{"compound": "bare tetragonal SrTiO3(001), SrO-ended", "system": "ordered monolayer of the sulfonic acid C8H18O3S (R-SO3H → RSO3* + H*, R = octyl, H* on a surface anion), 4.95 molecules per nm², 3 per cell", "method": "rev-vdW-DF2", "remark": "this kind of calculation missed its lab check", "z_max(molecules) − z_max(uncoated surface), excluding H atoms [Å]": 12.0}
{"compound": "HfZrO4", "space_group": "Pc", "system": "Ti on Hf's site next to interstitial H, polar orthorhombic phase, Hf and Zr in alternate (001) planes, charge 0, C1 symmetry, atom: the defect's H, with 1 O, 1 Ti and 1 Zr as neighbours", "method": "r²SCAN", "maximum eigenvalue of the atom's 3×3 on-site Hessian block (all other atoms frozen) [eV/Å²]": 45.8, "on-site force constant along the intermediate principal axis (all other atoms fixed) [eV/Å²]": 2.83, "self-force constant along the softest principal axis with the rest of the lattice frozen [eV/Å²]": 2.08, "harmonic zero-point energy difference (H minus D) [meV]": 91}